r²SCAN+rVV10 run on AlMe2Cl adsorbed on hydroxylated hexagonal La2O3(0001), with 10.0 OH per nm², coverage 0.83 × 10¹⁴ cm⁻², molecular state (remark: not checked against measurements; one of several forms of this termination; the surface is metastable, as it has a lower form) finished: adsorption energy relative to ½ [AlMe2Cl]2 = -2.10 eV
RPBE//rev-vdW-DF2 run on IrAl (Pm-3m, cubic), (100) facet, outer planes as cut: Ir/Al/Ir/Al at depths of 0.0/1.5/3.0/4.5 Å (remark: not checked against measurements) finished: vacuum work function = 4.66 eV
transition-state theory on optB88-vdW//r²SCAN+rVV10 run on bare Ru(0001) surface, bis(cyclopentadienyl)ruthenium adsorbed on a full inhibitor layer of trimethoxy(propyl)silane (bound by Si(nPr)(OMe)3 → SiC6H15O3* + ½ H2; 1.9 per nm²), surface cell area 1.57 nm², p = 10 Pa (remark: not checked against measurements; with estimated vibrations) finished: lg θeq for molecular adsorption at 250 °C, with no reactions considered = -4.9
transition-state theory on rev-vdW-DF2//r²SCAN+rVV10 run on bare Cu(111), reaction HfCp(OMe)3 → Hf(C5H5)(OMe)2* + OMe* (HfCp(OMe)3 = (cyclopentadienyl)trimethoxohafnium), 0.88 nm² cell, gas at 10 Pa (remark: this method missed its lab check on sticking probabilities; crowded by its periodic images; the product can fall back, so it assumes a further step that takes 1 s) finished: log10 of the net rate per site in s⁻¹ at 150 °C, ignoring competing reactions = -11.1, log10 of the net rate per site in s⁻¹ at 250 °C, ignoring competing reactions = -12.2, log10 of the net rate per site in s⁻¹ at 350 °C, ignoring competing reactions = -12.8, log10 of the net rate per site in s⁻¹ at 450 °C, ignoring competing reactions = -13.3
TASK run on a stack of amorphous Al2O3 on bixbyite In2O3(001), interface 1 (remark: one small model of the interface; the same calculation in HSE06 missed its lab check) finished: valence band offset (VBM of bixbyite In2O3 less that of amorphous Al2O3) = 0.13 eV, conduction band offset (CBM of amorphous Al2O3 less that of bixbyite In2O3) = 3.32 eV
rev-vdW-DF2 run on cyclo[CH(SiI2)CHCHCHCH] adsorbed on Si-terminated C49-TiSi2(021) (axes a < c < b) (remark: some starts fell apart, so it may be short-lived) finished: shortest interfacial Si–Ti bond, adsorbate Si to surface Ti = 2.65 Å, nearest-neighbour distance from adsorbate Si to surface Si = 2.90 Å, shortest interfacial I–Ti bond, adsorbate I to surface Ti = 3.08 Å, shortest interfacial C–Si bond, adsorbate C to surface Si = 1.97 Å, largest I-Si bond length inside the adsorbate = 2.69 Å, r(Si–C) within the adsorbate = 1.93 Å
transition-state theory with Eckart tunneling on r²SCAN-D4//ωB97X-D3(BJ) run on gas-phase reaction NH3 + cyclo[OSiH2OSiH2OSiH2] → NH2SiH2OSiH2OSiH2OH, second reactant: a molecular model of a siloxane ring of three Si; surface modeled: silica (remark: not checked against measurements) finished: log10(k∞/cm³ molecule⁻¹ s⁻¹) at 100 °C = -28.2, log10(k∞/cm³ molecule⁻¹ s⁻¹) at 200 °C = -24.9, log10(k∞/cm³ molecule⁻¹ s⁻¹) at 300 °C = -22.8, log10(k∞/cm³ molecule⁻¹ s⁻¹) at 400 °C = -21.2
scalar-relativistic Hartree-Fock run on an isolated pair of neutral Cr and Y atoms, lowest electronic state found, head-on collision, by centre-of-mass energy (remark: not checked against measurements) finished: minimum internuclear distance at a collision energy of 3000 eV = 0.3989 Å